First-principles data

CaY2Te4 in P2/m / r²SCAN+rVV10 / lattice thermal conductivity along a at 300 K by the Boltzmann equation in r2SCAN 3.84 W/(m K) / lattice thermal conductivity along b at 300 K by the Boltzmann equation in r2SCAN 4.71 W/(m K) / lattice thermal conductivity along c at 300 K by the Boltzmann equation in r2SCAN 2.83 W/(m K) / free path beyond which half of the heat is carried at 300 K by the Boltzmann equation in r2SCAN 25.8 nm / mean lattice thermal conductivity with one isotope of each element at 300 K by the Boltzmann equation in r2SCAN 3.73 W/(m K) / share of the heat-carrying phonons' scattering that is by four-phonon collisions at 300 K by the Boltzmann equation in r2SCAN 7.0 %
KSn<sub>3</sub>As<sub>3</sub> in #62 / r²SCAN+rVV10 / lattice thermal conductivity along a at 300 K by the Boltzmann equation in r2SCAN 0.79 W/(m K) / lattice thermal conductivity along b at 300 K by the Boltzmann equation in r2SCAN 3.29 W/(m K) / lattice thermal conductivity along c at 300 K by the Boltzmann equation in r2SCAN 0.33 W/(m K) / free path beyond which half of the heat is carried at 300 K by the Boltzmann equation in r2SCAN 16.3 nm / mean lattice thermal conductivity with one isotope of each element at 300 K by the Boltzmann equation in r2SCAN 1.50 W/(m K) / share of the heat-carrying phonons' scattering that is by four-phonon collisions at 300 K by the Boltzmann equation in r2SCAN 11.0 %